Pentakis(dimethylamido)tantalum adsorbed on a full inhibitor layer of acetic acid (bound by AcOH → C2H3O2* + ½ H2; 7.4 per nm²), less one molecule per cell, on clean W(110) (A = 1.48 nm², P = 10 Pa) was studied in transition-state theory on rev-vdW-DF2//r2SCAN+rVV10 (remark: not checked against measurements; with estimated vibrations), where its log10 of the equilibrium fractional coverage by the intact molecule, ignoring reactions (250 °C) equals -11.8.

the aqueous cleavage of the Si-O bond of Si(OH)-O at a corner of the cage Si4O6, whose other corners bear H (a cluster model of SiO2) by HF2⁻ (3 further explicit waters, etchant at 1 mol/L, associative path) was studied in ωB97M-V/SMD//B3LYP-D4 (remark: this method missed its lab check), where its gas-phase electronic part of the Gibbs energy barrier at 25 °C equals -103.5 kJ/mol, its continuum solvation part of the Gibbs energy barrier at 25 °C equals 67.9 kJ/mol, its zero-point part of the Gibbs energy barrier at 25 °C equals 11.4 kJ/mol, its thermal enthalpy part of the Gibbs energy barrier at 25 °C equals 1.1 kJ/mol and its entropic (-TΔS) part of the Gibbs energy barrier at 25 °C equals 52.0 kJ/mol.

Fe in place of Ti paired with a vacancy of O at the head-to-tail 90° domain wall on (101) in tetragonal PbTiO3 (charge +1, defect at (0.5, 0.5, 0.5) and (0, 0.5, 0.5) of the non-polar parent's cell, one defect per 89 Å² of wall) was studied in r2SCAN+rVV10 (remark: not checked against measurements; the periodic cell distorts the wall's potential step; uncorrected for its images' field, which can attract the wall), where its binding energy to the wall (positive if they attract) equals 0.120 eV and its size of its energy difference between the two domains equals 0.139 eV.

Within LAK on r2SCAN geometries, a Zn atom (bonded to 4 O; 3.45 Å from the defect) at an O vacancy (charge 0; the missing O was bonded to 1 Ga and 3 Zn; nearest metals Zn at 1.7 Å, Ga at 1.8 Å, Zn at 2.2 Å, Zn at 3.3 Å and Zn at 3.5 Å) in low-density a-InGaZnO4 (ρ = 5.53 g/cm³) (remark: such values missed their lab check; a learned potential made the glass; the sign means little, as η is near 1) is found to have a quadrupole coupling C_Q of ⁶⁷Zn of -25.8 MHz.

Within transition-state theory on rev-vdW-DF2//r2SCAN+rVV10, trichloro(cyclopentadienyl)hafnium adsorbed on a full inhibitor layer of aniline (bound by aniline → C6H6N* + ½ H2; 1.9 per nm²) on bare Ru(0001) (1.57 nm² cell) (remark: not checked against measurements; with estimated vibrations) is found to have a Arrhenius activation energy of molecular desorption (250 °C) of 2.11 eV, a log10 of the rate constant of molecular desorption in s⁻¹ (150 °C) of -6.0, a log10 of the rate constant of molecular desorption in s⁻¹ (250 °C) of -1.2 and a log10 of the rate constant of molecular desorption in s⁻¹ (350 °C) of 2.0.

Within transition-state theory on ωB97M-V//PBE0-D3(BJ), the gas-phase reaction Al(OMe)3 + NH3 → Al(NH2)(OMe)2 + MeOH (remark: not checked against measurements; the saddle lies below the separated products; the reactants first form a complex; the barrier from the reactants' complex may be much higher) is found to have a log10 of the rate per molecule in s⁻¹ under 100 Pa of the co-reactant (200 °C) of 3.8, a log10 of the rate per molecule in s⁻¹ under 100 Pa of the co-reactant (300 °C) of 4.6 and a log10 of the rate per molecule in s⁻¹ under 100 Pa of the co-reactant (400 °C) of 4.9.

W(CO)6 over hydroxylated h-La2O3(0001) (hexagonal, 10.0 OH per nm²) (molecular adsorption, coverage 0.83 nm⁻²) was studied in ωB97M-V//r2SCAN+rVV10 (remark: not checked against measurements; one of several forms of this termination; the surface is metastable, as it has a lower form; a bond of the surface opens), where its adsorption energy (negative if bound) equals -1.21 eV.

Within RPBE//PBE0-D3(BJ), the gas-phase reaction CH2CHOH → C2H2 + H2O (remark: not checked against measurements) is found to have a reaction enthalpy at 298 K of 118.8 kJ/mol.